Calculated properties

crystal & space group & functional & result \\
\hline
D019 GaTi3 & - & r2SCAN & spin polarization P of the electric current (P < 0 for minority spin) 0.00 %; lowest plasma frequency ωp along any direction 1.96 eV; maximum directional plasma frequency ωp,max 3.16 eV; ρ0λ 23.0 10⁻¹⁶ Ω m²; ρλ along the best axis 14.1 10⁻¹⁶ Ω m²; ρ × λ (worst-case axis) 33.4 10⁻¹⁶ Ω m² \\
Cu5Te4 & P4mm, #99 & r2SCAN & spin polarization P of the electric current (P < 0 for minority spin) 0.00 %; lowest plasma frequency ωp along any direction 2.40 eV; maximum directional plasma frequency ωp,max 4.53 eV; ρ0λ 17.9 10⁻¹⁶ Ω m²; ρλ along the best axis 13.8 10⁻¹⁶ Ω m²; ρ × λ (worst-case axis) 43.9 10⁻¹⁶ Ω m² \\
Er15Ga2Si14 & Pmma, #51 & r2SCAN+rVV10 & spin polarization P of the electric current (P < 0 for minority spin) 0.00 %; root-mean-square band velocity at EF 4.57 10⁵ m/s; ρ0λ 20.4 10⁻¹⁶ Ω m²; ρλ along the best axis 8.3 10⁻¹⁶ Ω m²; largest principal plasma frequency 5.36 eV \\
ordered Mg0.5Cd0.5In & F-43m, #216 & r2SCAN+rVV10 & spin polarization P of the electric current (P < 0 for minority spin) 0.00 %; root-mean-square band velocity at EF 13.88 10⁵ m/s; lowest plasma frequency ωp along any direction 9.08 eV; ρ0λ 8.9 10⁻¹⁶ Ω m²; ρλ along the best axis 8.9 10⁻¹⁶ Ω m²; ρ × λ (worst-case axis) 8.9 10⁻¹⁶ Ω m² \\
Bi2NaZn2 & P-3m1, #164 & r2SCAN+rVV10 & spin polarization P of the electric current (P < 0 for minority spin) 0.00 %; root-mean-square band velocity at EF 6.75 10⁵ m/s; lowest plasma frequency ωp along any direction 0.96 eV; ρ0λ 23.5 10⁻¹⁶ Ω m²; ρλ along the best axis 16.1 10⁻¹⁶ Ω m²; ρ × λ (worst-case axis) 275.3 10⁻¹⁶ Ω m² \\
Zn3GaAl4 & R3m & r2SCAN & spin polarization P of the electric current (P < 0 for minority spin) 0.00 %; lowest plasma frequency ωp along any direction 9.19 eV; maximum directional plasma frequency ωp,max 9.26 eV; ρ0λ 7.5 10⁻¹⁶ Ω m²; ρλ along the best axis 7.3 10⁻¹⁶ Ω m²; ρ × λ (worst-case axis) 8.0 10⁻¹⁶ Ω m² \\
Bi5Te7Y6 & Pmm2, #25 & r2SCAN+rVV10 & spin polarization P of the electric current (P < 0 for minority spin) 0.00 %; root-mean-square band velocity at EF 14.26 10⁵ m/s; lowest plasma frequency ωp along any direction 0.79 eV; ρ0λ 30.3 10⁻¹⁶ Ω m²; ρλ along the best axis 20.2 10⁻¹⁶ Ω m²; ρ × λ (worst-case axis) 962.6 10⁻¹⁶ Ω m² \\
F3Nb & Pm-3m, #221 & r2SCAN & spin polarization P of the electric current (P < 0 for minority spin) 100 %; lowest plasma frequency ωp along any direction 2.71 eV; maximum directional plasma frequency ωp,max 2.71 eV; ρ0λ 21.3 10⁻¹⁶ Ω m²; ρλ along the best axis 21.3 10⁻¹⁶ Ω m²; ρ × λ (worst-case axis) 21.3 10⁻¹⁶ Ω m² \\
Sc3HfN4 & C2/m & r2SCAN & spin polarization P of the electric current (P < 0 for minority spin) 0.00 %; lowest plasma frequency ωp along any direction 4.42 eV; maximum directional plasma frequency ωp,max 4.98 eV; ρ0λ 17.7 10⁻¹⁶ Ω m²; ρλ along the best axis 16.3 10⁻¹⁶ Ω m²; ρ × λ (worst-case axis) 20.8 10⁻¹⁶ Ω m² \\
BeAlB4 & P6/mmm & r2SCAN & spin polarization P of the electric current (P < 0 for minority spin) 0.00 %; lowest plasma frequency ωp along any direction 7.77 eV; maximum directional plasma frequency ωp,max 9.62 eV; ρ0λ 10.1 10⁻¹⁶ Ω m²; ρλ along the best axis 7.9 10⁻¹⁶ Ω m²; ρ × λ (worst-case axis) 11.8 10⁻¹⁶ Ω m² \\
ordered Hf1.5Ti0.5Ni & Fd-3m, #227 & r2SCAN & spin polarization P of the electric current (P < 0 for minority spin) 0.00 %; lowest plasma frequency ωp along any direction 2.21 eV; maximum directional plasma frequency ωp,max 2.21 eV; ρ0λ 23.7 10⁻¹⁶ Ω m²; ρλ along the best axis 23.7 10⁻¹⁶ Ω m²; ρ × λ (worst-case axis) 23.7 10⁻¹⁶ Ω m² \\
PdSi2 & Fm-3m, #225 & r2SCAN & spin polarization P of the electric current (P < 0 for minority spin) 0.00 %; lowest plasma frequency ωp along any direction 5.98 eV; maximum directional plasma frequency ωp,max 5.98 eV; ρ0λ 13.0 10⁻¹⁶ Ω m²; ρλ along the best axis 13.0 10⁻¹⁶ Ω m²; ρ × λ (worst-case axis) 13.0 10⁻¹⁶ Ω m² \\